DFT results

Calculations on the gas-phase ion-pair formation e⁻ + IrMeF2 → IrF2⁻ + CH3⁺ + e⁻ with B2GP-PLYP-D3(BJ)//ωB97X-D3(BJ) (remark: not checked against measurements) yield a thermochemical threshold at 0 K of 9.58 eV.
Calculations on Ru-substituting Cl at the [001] symmetric tilt Σ5 (210) grain boundary in CsCl-type RuAl (1.19 nm² per solute atom) with DFT-PBEsol (remark: not checked against measurements) yield a solute segregation energy to the energetically preferred site from a substitutional site in bulk RuAl (negative if bound) of -1.45 eV.
Calculations on the band of the twist of CH2 bonded to two C (mixed with the rock of CH3 bonded to C; bend of CH bonded to two C and Ru; one mode per cell) at the reacting site after the step O-H* + Ru(EtCp)(dmpd) → O-Ru(EtCp)* + Hdmpd (dmpd = 2,4-dimethylpentadienyl) on Q³ α-cristobalite SiO2(101) surface (4.9 SiOH nm⁻²) (slab model with a cell area of 1.6 nm²) with DFT-PBEsol (remark: not checked against measurements; the product may have lower forms) yield an out-of-plane IR intensity per cell of 1.1 km/mol.
Calculations on the gas-phase reaction Si(CH3)2(N(CH3)2)2 + Si(O)(OSiH3)3 → Si(CH2)(CH3)(N(CH3)2)2 + Si(OH)(OSiH3)3 (second reactant: a molecular model of a non-bridging oxygen, which is an Si-O radical; surface modeled: silica) with ωB97M-V//ωB97X-D3(BJ) yield an Eckart-barrier tunneling enhancement factor at the highest saddle point at 100 °C of 1, an Eckart-barrier tunneling enhancement factor at the highest saddle point at 200 °C of 1, an Eckart-barrier tunneling enhancement factor at the highest saddle point at 300 °C of 1 and an Eckart-barrier tunneling enhancement factor at the highest saddle point at 400 °C of 1.
Calculations on Zn on Ga's site next to Zn on Ga's site in InGaZnO4 (P2/m) (Ga and Zn ordered in rows, charge +1, spin 3/2, about Cs symmetry, nucleus: In with 6 O at 2.16 to 2.23 Å, 3.14 Å from the atom with the most spin) with r2SCAN on HSE06 geometries yield an e²Qq/h of ¹¹⁵In of 180 MHz and an atomic spin population (Voronoi partitioning) of -0.003 electrons.
With transition-state theory on HSE06-D3(BJ)//r2SCAN+rVV10, we obtain for the reaction N-H* + ZrCp(NMe2)3 → N-Zr(C5H5)(NMe2)2* + HNMe2 (first ligand exchange) on β-Si3N4(0001) with 6.0 NH2 and 6.0 NH per nm² (1.50 nm² cell) (remark: r2SCAN+rVV10 missed its lab check on barriers) a log10 of the rate constant in s⁻¹ from the adsorbed state at 100 °C of -1.1, a log10 of the rate constant in s⁻¹ from the adsorbed state at 200 °C of 1.7, a log10 of the rate constant in s⁻¹ from the adsorbed state at 300 °C of 3.6 and a log10 of the rate constant in s⁻¹ from the adsorbed state at 400 °C of 5.0.
Calculations on the gas-phase dissociative ionization e⁻ + SnOF2 → SnF2⁺ + O + 2 e⁻ with CCSD(T)//ωB97X-D3(BJ) (remark: not checked against measurements) yield a thermochemical threshold at 0 K of 13.17 eV.
With r2SCAN+rVV10//rev-vdW-DF2, we obtain for atomic H adsorbed on Ru(0001) precovered with 2.5 chd per nm² (1.59 nm² cell, chd: 1,3-cyclohexadiene) (remark: the same calculation in rev-vdW-DF2 missed its lab check on clean surfaces; the clean surface's cell may differ in width) a ΔΔE_ads vs. clean surface (positive = weaker binding) of 0.14 eV.
Calculations on the reaction HfCl4 → HfCl3* + Cl* at a full inhibitor layer of ethanethiol (bound by EtSH → C2H5S* + ½ H2; 6.1 per nm²) on bare W(110) surface (1.48 nm² periodic slab model) with r2SCAN+rVV10 (remark: an unconfirmed saddle; other bonds change too; the inhibitors move aside, over an unknown barrier) yield a transition-state Hf–Cl distance (reacting atoms) of 3.37 Å and a transition-state Cl–W distance (reacting atoms) of 3.43 Å.
Calculations on pyridine adsorbed on fluorinated monoclinic ZrO2(-111), with 18.0 F per nm² (undissociated, 0.75 molecules/nm²) with r2SCAN+rVV10 (remark: the surface is metastable, as it has a lower form; a bond of the surface opens) yield a surface deformation energy of 0.63 eV, an adsorbate preparation energy of 0.03 eV, an adsorbate-slab interaction energy, excluding deformation energies of -2.05 eV and a non-local van der Waals contribution to the adsorption energy of -0.38 eV.
With LAK + Boltzmann transport with a constant mean free path, we obtain for BaAl2 (Fd-3m) (r2SCAN structure) (remark: not checked against measurements) a transverse orbital magnetoresistance Δρ/ρ at Bλ = 100 T nm (averaged over three axes) of 1.2 %, a transverse orbital magnetoresistance Δρ/ρ at Bλ = 1000 T nm (averaged over three axes) of 40 %, an orbital LMR at B × MFP = 100 T nm (mean of three axes) of 0.44 % and an orbital LMR at B × MFP = 1000 T nm (mean of three axes) of 7.0 %.
With r2SCAN+rVV10, we obtain for a Pca2_1 Hf0.5Zr0.5O2 (001) slab in vacuum (6 cation layers) (polarized along c, alternating planes of hafnium and zirconium, ion pairs added at 1 per 26 Å², Cl⁻ on the positive face and H⁺ on the negative face) (remark: not checked against measurements) an average metal–oxygen bond distance for O bonded to 4 cations at the positively poled surface of 2.19 Å and an average Bader charge on O atoms bonded to 4 cations at the positively polarized surface of -1.35 e.
With DFT-PBEsol, we obtain for a lattice vacancy adjacent to Cu on a lattice site (V_Al–Cu_Al) in fcc Al (at the lowest point of the migration energy curve) (remark: a rival form or path lies close; this method missed its lab check) a lowest eigenvalue of the elastic dipole tensor (positive for lattice expansion) of -7.1 eV, a middle principal value of the elastic dipole tensor P_ij (positive = expands the crystal) of -5.4 eV and a maximum eigenvalue of the elastic dipole tensor P_ij (positive = expansive) of -5.2 eV.
With ωB97M-V//ωB97X-D3(BJ), we obtain for the gas-phase DEA channel TiF4(OH2) + e⁻ → TiF4⁻ + H2O (remark: not checked against measurements) a thermochemical threshold at 0 K of -1.28 eV.
With DFT-r2SCAN, we obtain for an O atom (bonded to 1 Ga and 3 Zn; 3.65 Å from the defect) at an O vacancy holding one H (charge -1; as H on metal; the missing O was bonded to 2 In and 1 Ga; nearest metals Ga at 1.8 Å, In at 2.2 Å, In at 2.4 Å, Ga at 3.4 Å and Zn at 3.5 Å) in amorphous indium gallium zinc oxide with an atomic ratio of In:Ga:Zn = 3:1:2 (remark: such values missed their lab check; a learned potential made the glass; it may ionize in a larger cell; metals trap two of the electrons, and in HSE06 such forms are almost never as stable as charge +1) a ¹⁷O C_Q of 0.76 MHz and an electric field gradient asymmetry parameter of 0.83.
Calculations on O at the coincidence interface of Ir(111) with Si-terminated 3C-SiC(111) (one solute atom per 0.77 nm², matched at 4:3 surface cells, rotated by 30°, SiC strained by 1.9% and 1.9%) with DFT-r2SCAN (remark: not checked against measurements; an idealized interface, with no sites tried inside the SiC) yield an impurity segregation energy from substitutional solution in bulk iridium, energetically most favourable site (negative if bound) of -2.44 eV.
Calculations on layered hexagonal (held flat) GaN with Mg on 8.33% of the cation sites and Si on 8.33% of the cation sites (stress-free, one quasi-random Ga40Mg4Si4N48 cell) with DFT (LDA) (remark: not checked against measurements) yield an a of 3.287 Å and a lattice constant c of 4.559 Å.
Calculations on CSL Σ3 asymmetric tilt grain boundary (11 11 -7)/(-1 -1 17), common axis [1-10], in fcc copper with DFT-r2SCAN (remark: not checked against measurements) yield a reversible work of separation into plain, relaxed crystal faces of 2.86 J/m^2 and a single-crystal cleavage work parallel to the boundary planes of 3.50 J/m^2.
Calculations on wurtzite GaN with Sc on 20.8% of the cation sites (stress-free, one quasi-random Ga38Sc10N48 cell, single domain) with DFT-HSE06 (remark: not checked against measurements) yield an elastic stiffness constant C11 of 315 GPa, an elastic stiffness constant C12 of 137 GPa, an elastic stiffness constant C13 of 115 GPa, an elastic stiffness constant C33 of 296 GPa and an elastic stiffness constant C44 of 86 GPa.
Calculations on a C atom (bonded to 2 H and 2 C; one of 2 alike) of intact adsorbed butanal on (110) surface of molybdenum with a 2×1 superstructure of oxygen in threefold hollows at half-monolayer coverage (adsorption density 0.89 nm⁻²) with RPBE ΔSCF on r2SCAN+rVV10 geometries (remark: not checked against measurements) yield a core-level C 1s binding-energy shift (relative to C bonded to 2 H and 2 C in gaseous butanal, 1.52 and 1.52 Å from its heavy neighbours, after adding the adsorbate-free surface's work function) of -1.48 eV.
Calculations on a B-for-Ga substitution (B_Ga) in CuAu-ordered Ga0.5Al0.5As (atomically ordered alloy) with r2SCAN with HSE06 band edges yield an only stable charge state of 0.00 e.
With optB88-vdW//rev-vdW-DF2, we obtain for SiClOC(CH3)(CHC(CH3)(O))(a) fragmentation to acac(a) + SiCl(a) on (110)-oriented CsCl-type RuSi with Ru and Si in the terminating layer (acac: acetylacetonate) (remark: the same calculation in rev-vdW-DF2 missed its lab check; no saddle was found on the path) an activation energy along the proposed path, from the adsorbed reactant of 0.68 eV.
With DFT-r2SCAN, we obtain for the (30-34) twin boundary in WC-type TaN (remark: a lower structure may exist) a radius of the largest interstitial hole, to the nearest nucleus of 2.09 Å.
Calculations on the reaction B-N + H2 → B-H + H-N of one molecule with one B-N bond in amorphous SiBCN (hydrogen content 8 at.%, cell composition Si28B24N54C8H10) (at one 1.44 Å bond picked for a low product, with the attacked B bonded to 2 N and 1 C, and the leaving N to 1 H and 2 B at angles of 104° and 114° to the bond) with PBE0-D3(BJ) on r2SCAN+rVV10 geometries (remark: barely checked against measurements; the glass is a bond-switching model; this glass's gap and easiest reactions may be those of defects; probably about 0.2 eV too low, to judge by coupled cluster on molecules; a higher saddle may lie on the way) yield a transition-state energy relative to the gas-phase molecule and pristine glass of 1.36 eV and an activation barrier ΔE‡ referenced to the molecule's most stable precursor state at the bond of 1.36 eV.
With LC-ωPBE-D3(BJ)/SMD//B3LYP-D4, we obtain for the attack of H3PO4(aq) that breaks the Si–N bond of Si(NH2)2F-NHSiH3 (a cluster representing silicon nitride) (associative pathway, 4 additional explicit waters, etchant concentration 1 mol/L) (remark: this method missed its lab check; the change with temperature is unreliable; probably overstates the barrier, as another protonated group would leave first; ωB97M-V's Si-N barriers are far below those from measured etch rates) a log10 of the Eyring rate constant per bond (s⁻¹) at 80 °C and 1 M etchant of 6.4 and a log10 of the Eyring rate constant per bond (s⁻¹) at 160 °C and 1 M etchant of 7.8.
Calculations on orthorhombic YIrSi (Pnma, No. 62) (r2SCAN-optimized geometry with lattice parameters b < a < c) with PBEsol + Boltzmann transport with a constant mean free path (remark: the same calculation in r2SCAN missed its lab check; the mean Hall coefficient's sign depends on the scattering that is assumed) yield an ordinary low-field Hall coefficient R_H for B ∥ a at 295 K (negative for electrons) of 2.42 ×10⁻¹⁰ m³/C, an initial slope dρ_H/dB of the ordinary Hall resistivity for B ∥ b at 295 K (negative if electron-like) of 1.20 ×10⁻¹⁰ m³/C, an ordinary Hall resistivity per unit field ρ_H/B at 295 K for weak B along c (negative for electron-like conduction) of -5.47 ×10⁻¹⁰ m³/C and an orientationally averaged weak-field ordinary Hall coefficient at 295 K of -0.619 ×10⁻¹⁰ m³/C.
Calculations on the gas-phase dissociative electron attachment e⁻ + Mo(NtBu)2Br2 → Mo(NtBu)2Br + Br⁻ with ωB97M-V//ωB97X-D3(BJ) (remark: not checked against measurements) yield a thermochemical threshold at 0 K of 0.22 eV.
With DFT-r2SCAN, we obtain for Na dissolved interstitially in amorphous silicon nitride SiN:H with 20% H (q = +1, cell-to-cell mean) (remark: not checked against measurements; the glass is a bond-switching model; the guest binds to a flaw of the glass in some cells) a barrier to diffuse 10 Å from its lowest-energy site of 1.28 eV.
Calculations on the aqueous conversion of [Sn(NO3)(H2O)3]⁺ (roughly square pyramidal, singlet, ligand bound by 2 O) to [Sn(NO3)(H2O)2]⁺ (pyramidal, with the ion at the apex, singlet, ligand bound by 2 O) (balanced by liquid water; ligand, in any protonation state: nitrate) with PBE0-D3(BJ)/SMD//B3LYP-D4 with no outer waters (remark: not checked against measurements) yield a ΔG° at 25 °C of 5.2 kJ mol⁻¹.
Calculations on an ordered monolayer of the thiol C2H6S (R-SH → RS* + ½ H2, R = ethyl) on pristine Co(0001) (molecules packed at 3.81 per nm², 1 to a cell) with BEEF-vdW on rev-vdW-DF2 geometries (remark: this kind of calculation missed its lab check; such changes were mostly too negative) yield a WF shift vs. uncoated substrate of -1.68 eV.
With DFT-r2SCAN, we obtain for an O atom (bonded to 1 In and 2 Ga; 3.87 Å from the defect) at an O vacancy holding two H (charge +2; as one H on metal and a hydroxyl; the missing O was bonded to 1 In, 1 Ga and 2 Zn; nearest metals Ga at 1.7 Å, Zn at 2.1 Å, Zn at 2.3 Å, In at 2.8 Å and Ga at 3.5 Å) in amorphous indium gallium zinc oxide with an atomic ratio of In:Ga:Zn = 1:3:2 (remark: not checked against measurements; a learned potential made the glass; without the cell's charged background, about 0.2 eV higher per unit of positive charge; with the core hole its sign may differ) an initial-state O 1s core-level binding energy shift relative to the O average in the defect-free film of 0.17 eV and a change in the atom's initial-state O 1s binding energy on introducing the defect of 0.24 eV.
With DFT-r2SCAN, we obtain for a Zn atom (with a share of the trapped electrons; neighbours O at 1.95, 1.99 and 2.07 Å; nearest metal In at 2.67 Å; 1.75 Å from the defect) at an O vacancy holding one H (charge -1; as H on metal; the missing O was bonded to 3 Ga; nearest metals In at 1.6 Å, Zn at 1.7 Å, In at 2.6 Å, Ga at 2.7 Å and Zn at 3.9 Å) in amorphous indium gallium zinc oxide with an atomic ratio of In:Ga:Zn = 1:2:1 (remark: a learned potential made the glass; metals trap two of the electrons, and in HSE06 such forms are almost never as stable as charge +1) a sphere-projected s population difference for the same atom (defective minus defect-free) of 0.05.